When a surface Sn atom (bonded to 5 O, and to O of the adsorbate; 1.9 Å below the adsorbate-free surface's top heavy atom) beside the adsorbed product of the step OH* + HCOOH → O2CH* + H2O on hydroxylated rutile SnO2(110) with terminal OH groups at 4.7 per nm² and bridging OH groups at 4.7 per nm² (adsorption density 0.78 nm⁻²) is calculated with r²SCAN+rVV10 (remark: the product may have lower forms), the shortest bond length Sn-O is 2.05 Å, the longest bond length Sn-O is 2.08 Å and the bond length Sn-O (to the adsorbate) is 2.08 Å.